DFT results

the learned potential PET-OMATPES, at its own relaxed structure and not DFT's predicts that YFeAsN (P4/nmm) has a V_0 (MLIP-relaxed structure) of 17.00 Å³ per atom, a MLFF-predicted E_form after MLFF relaxation of -0.680 eV atom⁻¹ and a MLIP energy above competing phases (MLIP-relaxed structures) of 366 meV atom⁻¹.

the learned potential PET-MAD, at its own relaxed structure and not DFT's gives Li₃AgNb₂O₄ (R3̄m) a V_0 (MLIP-relaxed structure) of 10.92 Å³ per atom, a MLFF-predicted E_form after MLFF relaxation of -2.107 eV atom⁻¹ and a MLIP energy above competing phases (MLIP-relaxed structures) of 34 meV atom⁻¹.

the learned potential PET-MAD, at its own relaxed structure and not DFT's predicts that KSbTeSe (R3m) has a V_0 (MLIP-relaxed structure) of 32.76 Å³ per atom, a MLFF-predicted E_form after MLFF relaxation of -0.705 eV atom⁻¹ and a MLIP energy above competing phases (MLIP-relaxed structures) of 30 meV atom⁻¹.

the learned potential PET-MAD, at its own relaxed structure and not DFT's predicts that Pb2CuMoO6 (Cmcm) has a V_0 (MLIP-relaxed structure) of 17.04 Å³ per atom, a MLFF-predicted E_form after MLFF relaxation of -1.471 eV atom⁻¹ and a MLIP energy above competing phases (MLIP-relaxed structures) of 111 meV atom⁻¹.

the learned potential PET-OMATPES, at its own relaxed structure and not DFT's predicts that V₃ReN₂ (I4/mmm) has a V_0 (MLIP-relaxed structure) of 10.74 Å³ per atom, a MLFF-predicted E_form after MLFF relaxation of -0.765 eV atom⁻¹ and a MLIP energy above competing phases (MLIP-relaxed structures) of 267 meV atom⁻¹.

the learned potential PET-OMATPES, at its own relaxed structure and not DFT's gives AcTh2FeSb6 (C2) a V_0 (MLIP-relaxed structure) of 29.18 Å³ per atom, a MLFF-predicted E_form after MLFF relaxation of -0.783 eV atom⁻¹ and a MLIP energy above competing phases (MLIP-relaxed structures) of 79 meV atom⁻¹.

the learned potential PET-OMATPES, at its own relaxed structure and not DFT's predicts that MnV₂O₇ (C2) has a V_0 (MLIP-relaxed structure) of 12.40 Å³ per atom, a MLFF-predicted E_form after MLFF relaxation of -2.254 eV atom⁻¹ and a MLIP energy above competing phases (MLIP-relaxed structures) of 16 meV atom⁻¹.

the learned potential PET-OMATPES, at its own relaxed structure and not DFT's predicts that Fe₂SiO₄F (I4₁/amd) has a V_0 (MLIP-relaxed structure) of 11.68 Å³ per atom, a MLFF-predicted E_form after MLFF relaxation of -2.221 eV atom⁻¹ and a MLIP energy above competing phases (MLIP-relaxed structures) of 9 meV atom⁻¹.

the learned potential PET-OMATPES, at its own relaxed structure and not DFT's predicts that Na₂CoMnO₄ (Imma) has a V_0 (MLIP-relaxed structure) of 9.85 Å³ per atom, a MLFF-predicted E_form after MLFF relaxation of -1.772 eV atom⁻¹ and a MLIP energy above competing phases (MLIP-relaxed structures) of 61 meV atom⁻¹.

the learned potential PET-MAD, at its own relaxed structure and not DFT's predicts that TlPbCuO₂ (P1̄) has a V_0 (MLIP-relaxed structure) of 20.08 Å³ per atom, a MLFF-predicted E_form after MLFF relaxation of -0.812 eV atom⁻¹ and a MLIP energy above competing phases (MLIP-relaxed structures) of 43 meV atom⁻¹.

the learned potential PET-OMATPES, at its own relaxed structure and not DFT's gives Ni2ScSe4 (C2/m) a V_0 (MLIP-relaxed structure) of 20.00 Å³ per atom, a MLFF-predicted E_form after MLFF relaxation of -0.837 eV atom⁻¹ and a MLIP energy above competing phases (MLIP-relaxed structures) of 96 meV atom⁻¹.

the learned potential PET-MAD, at its own relaxed structure and not DFT's predicts that CsNaCuS₃ (P6̄2m) has a V_0 (MLIP-relaxed structure) of 27.94 Å³ per atom, a MLFF-predicted E_form after MLFF relaxation of -0.663 eV atom⁻¹ and a MLIP energy above competing phases (MLIP-relaxed structures) of 189 meV atom⁻¹.

the learned potential PET-OMATPES, at its own relaxed structure and not DFT's gives UAu₄Al₅ (I4̄m2) a V_0 (MLIP-relaxed structure) of 20.38 Å³ per atom, a MLFF-predicted E_form after MLFF relaxation of -0.364 eV atom⁻¹ and a MLIP energy above competing phases (MLIP-relaxed structures) of 141 meV atom⁻¹.

the learned potential PET-MAD, at its own relaxed structure and not DFT's gives BaRh₄Ge₄ (Cmmm) a V_0 (MLIP-relaxed structure) of 21.87 Å³ per atom, a MLFF-predicted E_form after MLFF relaxation of -0.570 eV atom⁻¹ and a MLIP energy above competing phases (MLIP-relaxed structures) of 149 meV atom⁻¹.

the learned potential PET-OMat, at its own relaxed structure and not DFT's gives TbLu2N2F3 (R-3m) a V_0 (MLIP-relaxed structure) of 13.65 Å³ per atom, a MLFF-predicted E_form after MLFF relaxation of -2.820 eV atom⁻¹ and a MLIP energy above competing phases (MLIP-relaxed structures) of 185 meV atom⁻¹.

the learned potential PET-OMATPES, at its own relaxed structure and not DFT's predicts that K₃UN₃ (Amm2) has a V_0 (MLIP-relaxed structure) of 22.17 Å³ per atom, a MLFF-predicted E_form after MLFF relaxation of -0.547 eV atom⁻¹ and a MLIP energy above competing phases (MLIP-relaxed structures) of 176 meV atom⁻¹.